{"compound": "BeZn2S3", "space_group": "No. 44", "method": "PBEsol", "density [g/cm³]": 3.763, "mean distance to the nearest neighbour [Å]": 2.171, "lattice constant a [Å]": 3.651, "lattice constant b [Å]": 10.96, "lattice constant c [Å]": 5.203, "mean distance from the Be site to its 4 nearest neighbours [Å]": 2.120}
{"compound": "In2AsN", "space_group": "No. 123", "system": "at a pressure of 2 GPa", "method": "r2SCAN", "lattice constant a [Å]": 3.700, "lattice constant c [Å]": 5.196, "density [g/cm³]": 7.438, "mean distance to the nearest neighbour [Å]": 2.598, "shortest distance from In to its first shell of neighbours [Å]": 2.598, "longest distance from In to its first shell of neighbours [Å]": 2.616}
{"compound": "NbOsBi", "space_group": "No. 216", "method": "HSE12", "remark": "without LO-TO splitting", "highest zone-center phonon [cm⁻¹]": 188}
{"compound": "MgHfO3", "space_group": "No. 148", "method": "r²SCAN+D3(BJ)", "remark": "doubtful: it includes the strain energy of another functional's geometry", "formation energy [eV per atom]": -3.45}
{"compound": "CdP2", "space_group": "Pna21", "system": "-1% uniaxial strain along [010]", "method": "r2SCAN", "energy relative to the unstrained cell [meV/atom]": 0.440, "uniaxial stress, positive in tension [GPa]": -0.605}
{"compound": "Pb5CdS5Se", "space_group": "P3m1", "system": "+2% uniaxial strain along [0001]", "method": "HISS+SOC", "calculated band gap [eV]": 0.67}
{"compound": "NiAs-type MgTe", "system": "biaxially strained by +1.5% in the (0001) plane, cell otherwise fixed", "method": "r²SCAN+D3(BJ)-ATM", "lowest optical phonon at the zone centre (negative if imaginary) [cm⁻¹]": 91.91, "mean electronic relative permittivity": 7.599, "long-wavelength refractive index (mean over directions)": 2.757, "birefringence (extraordinary less ordinary index)": 0.001}
{"compound": "Pd5Sn7", "space_group": "I4mm", "system": "-3% uniaxial strain along [100]", "method": "r2SCAN", "remark": "without LO-TO splitting", "highest zone-center phonon [cm⁻¹]": 203}
{"compound": "GaAlN2", "space_group": "P4/nmm", "method": "PET-MAD-S 1.6 (machine-learned potential)", "volume [Å³ per atom]": 8.8}
{"compound": "SrPbSe2", "space_group": "R-3m", "method": "HSE06", "calculated smallest direct gap [eV]": 2.138, "hole mass (harmonic mean over directions) [m_e]": 0.355}
{"compound": "TiAuAl2", "space_group": "P4/mmm", "method": "SevenNet-0 (machine-learned potential)", "lowest optical phonon at the zone centre (negative if imaginary) [cm⁻¹]": 92.71}
{"compound": "Rb2InBiI6", "space_group": "No. 146", "system": "at a pressure of 2 GPa", "method": "DSH", "calculated band gap [eV]": 1.35}